InAl₇N₈ (Cm, no. 8), Pb on the Al site, ordered compound, not a random alloy, Wyckoff site 2a, 4 × N at d_avg = 1.91 Å by r2SCAN -> nearest-neighbour distance dNN of Pb (neighbour: N), charge +1 2.11 Å, Pb dopant offset from the lattice site at q = +1 0.01 Å, nearest-neighbour distance dNN of Pb (neighbour: N), charge -1 2.27 Å, Pb dopant offset from the lattice site at q = -1 0.13 Å